Calculated properties

Calculations on the (100) surface plane of monoclinic Zr5C2N3 in C2/m, No. 12 (10.9 Å film) with GGA-PBEsol yield a density of states within about 0.2 eV of the Fermi level of 0.289 states/eV per atom.
With LDA, we obtain for tetragonal Fe2CoNi in P4/mmm, No. 123 a density of states within about 0.2 eV of the Fermi level of 1.253 states/eV per atom, a spin polarisation near the Fermi level of -74.74 % and a largest spin moment on one atom of 2.686 μB.
Calculations on MoNi3 in Pmmn with r²SCAN yield a density of states within about 0.2 eV of the Fermi level of 0.729 states/eV per atom.
With RPBE, we obtain for the (100) surface plane of tetragonal ZrCuSiAs in P4/nmm, No. 129 (7.3 Å film) a density of states within about 0.2 eV of the Fermi level of 0.504 states/eV per atom.
Calculations on monoclinic ordered PdGe0.5Si0.5 in P21, No. 4 with GGA-PBE yield a density of states within about 0.2 eV of the Fermi level of 0.306 states/eV per atom.
Calculations on a (10-10) slab of TaN (about 8 Å thick) with GGA-PBEsol yield a density of states within about 0.2 eV of the Fermi level of 0.407 states/eV per atom.
Calculations on the (100) surface plane of tetragonal LaNi2Ge2 in I4/mmm, No. 139 (4.2 Å film) with r²SCAN yield a density of states within about 0.2 eV of the Fermi level of 0.825 states/eV per atom.
With LDA, we obtain for a freestanding sheet of monoclinic TaMoS4 in C2/m, No. 12 (1 layer) a density of states within about 0.2 eV of the Fermi level of 0.456 states/eV per atom.
With LDA, we obtain for monoclinic Ni3Ga2Sn2 in C2/m, No. 12 a density of states within about 0.2 eV of the Fermi level of 0.346 states/eV per atom.
Calculations on the (111) surface plane of fluorite-type CoSi2 in Fm-3m, No. 225 (15.3 Å film) with GGA-PBEsol yield a density of states within about 0.2 eV of the Fermi level of 0.466 states/eV per atom.
With r²SCAN, we obtain for the (100) surface plane of monoclinic CoPdSi2 in P21, No. 4 (9.2 Å film) a density of states within about 0.2 eV of the Fermi level of 0.414 states/eV per atom.
Calculations on a (110) slab of Cu (about 11 Å thick, with Ag for the outermost Cu) with r²SCAN yield a density of states within about 0.2 eV of the Fermi level of 0.284 states/eV per atom.